Calculated properties

* monoclinic Al2As3In3P2 [Cm], Pb_In (next to 1 As and 3 P), 1 of 9 replaced: PBE a 7.256 Å, b lattice parameter 4.189 Å, unit-cell parameter c 17.40 Å, average bond length at the dopant site (4 nearest neighbors) 2.733 Å, change in cell volume per atom 1.756 %
* rhombohedral In3O6Sc [R3], neutral V_In (site 1 of 3), 30-atom supercell, referenced to the pure elements: RPBE (remark: doubtful: it includes the strain energy of another functional's geometry) E_f 7.89 eV
* monoclinic AlGa2InP4 [Pm]: MACE-MPA-0 (machine-learned potential) E_f -0.40 eV atom⁻¹
* trigonal Al2As5Ga4Sb [P3m1], neutral As_Ga (site 4 of 4), 36-atom supercell, referenced to the pure elements: LDA (remark: doubtful: it includes the strain energy of another functional's geometry) E_f 1.66 eV
* triclinic Ge3N4O2Si [P1]: SevenNet-0 (machine-learned potential) bulk modulus B 84 GPa
* NaLiCl2 [P4/mmm]: PBEsol bulk modulus B 31 GPa
* hexagonal ScZn3 [P6_3/mmc], (0001) face, thickness t = 6.5 Å: PBE (remark: doubtful: it includes the strain energy of another functional's geometry) surface energy 1.03 J/m^2
* orthorhombic SSeSn2 [Pmn2_1]: PBE E_f -0.44 eV atom⁻¹
* monoclinic CGe3Si3Sn [Cm], (010) face, thickness t = 7.6 Å: BLYP calculated band gap E_g 0.00 eV
* Bi2InS2SbTe4, Mg_Bi (site 2 of 2) in a sheet, 1 of 4 replaced: r2SCAN energy of substitution -0.74 eV
* tetragonal AlLaO4Sr [I4mm], N_O (site 2 of 3), 1 of 20 replaced: vdW-DF-C09 (remark: doubtful: it includes the strain energy of another functional's geometry) energy of substitution 5.33 eV
* SrPb [Cmcm], (010) surface, 18.3 Å film: PBE density of states within about 0.2 eV of the Fermi energy 0.417 states/eV per atom
* hexagonal Ge2TiZr [P-6m2], (11-20) face, thickness t = 4.0 Å: PBE density of states within about 0.2 eV of the Fermi energy 1.050 states/eV per atom
* MnP-type PRu, (100) face, thickness t = 8.2 Å: PBEsol mean nearest-neighbour (NN) spacing 2.312 Å, film thickness (nucleus to nucleus) 7.335 Å, minimum distance between any two atoms 2.276 Å
* cubic CoCuFe4O8 [F-43m]: PBEsol magnetic moment 0.57 μB per atom [measured: Cu0.5Co0.5Fe2O4 (alloy, spinel, Fd-3m): saturation moment per atom 0.34207 μB (powder, 298 K, room-temperature value, SQUID magnetometry)]
* monoclinic HfSe3TaTe [Pm]: PBE+D3(BJ) E_f -0.91 eV atom⁻¹
* trigonal MoS2Se2W [P3m1], neutral O_i, 36-atom supercell, referenced to the pure elements: PBEsol (remark: doubtful: it includes the strain energy of another functional's geometry) E_f 0.09 eV
* tetragonal O4RuTi [I4_1md], (110) face, thickness t = 4.6 Å: r2SCAN (remark: doubtful: it includes the strain energy of another functional's geometry) surface energy 1.43 J/m^2
* zinc-blende GaSb [F-43m]: PBE+D3(BJ) bulk modulus B 49 GPa [measured: bulk modulus 56 GPa (polycrystal, 298 K)]
* monoclinic Cd2HgMg2Te6Zn [C2]: r2SCAN E_f -0.66 eV atom⁻¹
* tetragonal SiTa2 [I4/mcm]: PET-OMat-S (machine-learned potential) atomic volume 16.2 Å³/atom
* costibite CoSSb [Pmn2_1], Ga_Co, 1 of 8 replaced: r2SCAN (remark: doubtful: it includes the strain energy of another functional's geometry) energy of substitution 1.20 eV
* beta-N4Si3, (0001) face, thickness t = 4.4 Å: RPBE (remark: doubtful: it includes the strain energy of another functional's geometry) surface energy 2.75 J/m^2 [measured: N4Si3 (phase not stated): mean surface energy 1.8 J/m² (clean powder surface)]
* tetragonal Al2AsGaN2 [I-4m2], (100) face, thickness t = 5.1 Å: LDA surface energy 1.27 J/m^2
* chalcopyrite GaInP2: PBEsol atomic volume 22.6 Å³/atom
* tetragonal AgF6PdRb2 [I4/mmm]: PBEsol atomic volume 16.2 Å³/atom
* 2H-CuInO2 [P6_3/mmc], Co_In, 1 of 8 replaced: PBE0 calculated maximum gap around the Fermi energy 2.659 eV, calculated electronic gap between occupied and empty levels 2.659 eV
* monoclinic S2Se2SnV [Pm], 2D slab, 2-layer slab: PBE+D3(BJ) density of states within about 0.2 eV of the Fermi energy 0.455 states/eV per atom, spin polarization around the Fermi energy 51.95 %
* Se2Sn, 2D slab: PBEsol ionization potential (IP) 6.09 eV
* monoclinic HfO2 [P21/c], Zr substituting for Hf, 12.5% Zr: PBEsol a 5.084 Å, b lattice parameter 5.165 Å, unit-cell parameter c 5.251 Å, average bond length at the dopant site (7 nearest neighbors) 2.148 Å, change in cell volume per atom 0.385 %
* monoclinic Ga3In3S2Se4 [Cm], 2D slab, 1L: r2SCAN+D3(BJ) cleavage energy 0.25 J/m^2
* alpha-O5V2, 2D slab, 2-layer slab: HSEsol electron affinity χ 6.51 eV [measured: O5V2 (Pmmn): electron affinity 6.46 eV]